DFT results

Compound & System & Method & Remark & Most stable charge state for E_F at the valence band maximum of monoclinic HfO2 [e] & Most stable charge state with the Fermi level at the conduction-band minimum of monoclinic HfO2 [e] \\
\hline
Hf on Si's site near the interface of monoclinic HfO2(001) on amorphous SiO2 & 2.6 Å into the amorphous SiO2 from interface 2, at a site bonded to 4 O & DFT-r2SCAN & one site in one model; shallow levels aren't counted; includes a wider rearrangement of the stack; its depth differs with its charge & 2 & 0.00 \\